Crystal, Symmetry, System, Functional, Remark, Result
Ag₃In, C2/m, "gallium substitutional on indium, 1 in every 8 substituted", r²SCAN, -, density of electronic states g(E) within roughly 0.4 eV on either side of the Fermi level 0.300 states/eV per atom
Ag₄GaSn, C2/m, "neutral interstitial tin, 24-atom simulation cell", PBEsol, -, density of electronic states g(E) within roughly 0.4 eV on either side of the Fermi level 0.281 states/eV per atom
zinc-blende MgSe, F-43m, "Ti substituting for Mg, 1 in 27", r2SCAN+D3(BJ), doubtful: it includes the strain energy of another functional's geometry, substitutional energy 1.48 eV
β-BiO₄Ta, -, "ruthenium substitutional on bismuth (site 2 of 2), 1 in every 4 substituted", revTPSS, doubtful: it includes the strain energy of another functional's geometry, substitutional energy 3.81 eV
Hf3AlN, Cmcm, "Mg substituting for Hf (15-fold site), 1 in 18", PBEsol, -, density of electronic states g(E) within roughly 0.4 eV on either side of the Fermi level 0.515 states/eV per atom
N₆Sc₅Zr, C2/m, -, PBEsol, -, E_form -2.09 eV atom⁻¹
Hf2Ta2CN3, P-3m1, "Mo substituting for Ta, 1 in 8", PBEsol+DMFT, -, largest screened d-shell local moment in the paramagnetic phase 0.075 μ_B; maximum instantaneous local moment of a d shell 1.677 μ_B
tetragonal AgGaS₂, -, "lead substitutional on gallium, 1 in every 16 substituted", RS-DDH, -, calculated HOMO-LUMO energy gap ΔE_HL 0.782 eV; total spin moment per cell 1 μ_B; max. atomic spin moment m_s 0.137 μ_B
chalcopyrite As₂CdSi, I4̄2d, "tin substitutional on cadmium, 1 in every 8 substituted", HSE06, doubtful, total spin moment per cell 0.000 μ_B
O₃Pb₂, P2₁/c, "(001) slab, 10.8 Å thick film", LDA, -, calculated minimum direct energy gap 0.969 eV
CoSiZr₂, Pmc2₁, -, r²SCAN, -, calculated band gap E_g 0.00 eV
BaCdAsF, P4/nmm, "(100) surface, 13.1 Å film", WC, -, electron affinity (EA) 2.25 eV
Al₃NiPt, P2₁/m, -, PET-OMat-S (machine-learned potential), -, E_form -0.78 eV atom⁻¹
AlAuTa₂, I4/mmm, -, r2SCAN+SOC, doubtful: it includes the strain energy of another functional's geometry, E_form -0.29 eV atom⁻¹
AsSc₄Te₄, C2/m, "neutral tellurium monovacancy (4-fold site), 27-atom cell, chemical potentials of the pure elements", rev-vdW-DF2, doubtful: it includes the strain energy of another functional's geometry, E_f 3.31 eV
Sr2LaMg3Pd6Hg3, F222, -, AM05, doubtful: it includes the strain energy of another functional's geometry, mixing enthalpy with respect to I4̄m2 SrMgPd₂Hg and I4̄m2 LaMgPd₂Hg 5.163 meV/atom